Computed values

Compound  Space group  Functional  Remark  ΔE_mix vs. P-6m2 NiFe2Co and P-6m2 NiPd2Co [meV per atom]
trigonal NiFePdCo  P31m  DFT (PBEsol)  doubtful: it includes the strain energy of another functional's geometry  -29.14